An O–vacancy defect pair (O_{N}–v_{N}) in GaN (charge +1, spin 1/2, about Cs symmetry, nucleus: Ga with 3 N at 1.94 to 1.98 Å, 2.91 Å from the atom with the most spin) was studied in HSE (remark: the isotropic part lacks core polarization), where its smallest-magnitude principal value of the ⁶⁹Ga hyperfine tensor equals 22.7 MHz, its intermediate-magnitude principal value of the ⁶⁹Ga hyperfine tensor equals 29.0 MHz and its largest-magnitude principal value of the ⁶⁹Ga hyperfine tensor equals 66.0 MHz.

Cd on Ga's site next to O on P's site in zinc-blende GaP [F-43m] (charge -1, spin 1/2, about C3v symmetry, nucleus: Ga with 1 O at 2.05 Å and 3 P at 2.38 to 2.40 Å, with the most spin, mean of 3 alike) was studied in HSE (remark: this charge is never the stable one; probably depends on the cell's size; the isotropic part lacks core polarization), where its smallest-magnitude principal value of the ⁶⁹Ga hyperfine tensor equals 633 MHz, its intermediate-magnitude principal value of the ⁶⁹Ga hyperfine tensor equals 633 MHz and its largest-magnitude principal value of the ⁶⁹Ga hyperfine tensor equals 687 MHz.